Simulation summary

Compound, Space group, Case, Method, Remark, Result
"aluminum (100) surface, bare before adsorption, with 0.8 × 10¹⁴ O atoms/cm² adsorbed", -, "periodic surface cell, 1.27 nm² in area", r2SCAN+rVV10, "a rebuilt layer, which a real surface needn't reach", mean Bader charge before the modification (surface Al bonded to 1 O of the added atoms) 0.00 e; mean Bader charge after the modification (surface Al bonded to 1 O of the added atoms) 0.71 e; mean length of the intact back bonds to Al before the modification (surface Al bonded to 1 O of the added atoms) 2.836 Å; mean length of the intact back bonds to Al after the modification (surface Al bonded to 1 O of the added atoms) 2.915 Å
C, Fd-3m, "substitutional Rh atom, lowest-energy configuration for each charge state", HSE06, -, "relaxation volume (charge +1, Fermi level at the valence band top) 11.4 Å³; relaxation volume (charge +1, Fermi level at the conduction band bottom) 12.3 Å³; slope of the formation energy with tensile biaxial strain in the (001) plane (charge +1, Fermi level at the valence band top) -589 meV/%; slope of the formation energy with tensile strain under uniaxial stress along [110] (charge +1, Fermi level at the valence band top) -292 meV/%"
the gas-phase reaction InBr3(NCMe) → InBr3 + MeCN, -, NCMe: acetonitrile, a collision-limit estimate on ωB97M(2)//PBE0-D3(BJ), not checked against measurements, log10 of an upper bound on the high-pressure rate constant in s⁻¹ (200 °C) 7.9; log10 of an upper bound on the high-pressure rate constant in s⁻¹ (300 °C) 9.5; log10 of an upper bound on the high-pressure rate constant in s⁻¹ (400 °C) 10.6
wurtzite AlN, P63mc, "Mg on Al's site, charge -1, no free-carrier scattering, 1e20 defects/cm³, averaged over directions", HSE06 (partly with r2SCAN force constants) + T-matrix and Boltzmann transport, the same calculation in r2SCAN missed its lab check on dopants that give free carriers; the defect's scattering is probably a little low, lattice thermal conductivity at 200 K 501 W/(m K); lattice thermal conductivity at 400 K 189 W/(m K); lattice thermal conductivity at 600 K 117 W/(m K)
"TiN(111), with a full layer of O in the places of the next N, and H on one O in three, carrying the product of O-H* + RuCp2 → O-Ru(C5H5)* + CpH", -, "H2 adsorbed, 0.93 nm² of surface per supercell", transition-state theory on r2SCAN+rVV10, not checked against measurements, log10 of the rate constant of molecular desorption in s⁻¹ (350 °C) 13.1; log10 of the rate constant of molecular desorption in s⁻¹ (450 °C) 13.0
unimolecular decomposition of WHCl4(g) to WCl4(g) and H(g), -, -, r2SCAN-D4//ωB97X-D3(BJ), not checked against measurements, bond dissociation energy at 0 K 1.93 eV
rock salt AlN with Be on 2.08% of the cation sites and O on 2.08% of the anion sites, -, "stress-free, one quasi-random Al47BeN47O cell", r²SCAN, not checked against measurements, lattice constant a 4.035 Å
isolated neutral O–W diatomic system, -, "lowest-energy state found, classical scattering from the repulsive branch, O incident on W at rest, as a function of laboratory energy", scalar-relativistic r2SCAN, not checked against measurements, nuclear stopping cross section (at 109 eV) 43.5 eV Å²; nuclear stopping cross section (at 326 eV) 82.8 eV Å²; nuclear stopping cross section (at 1087 eV) 146 eV Å²; nuclear stopping cross section (at 3261 eV) 214 eV Å²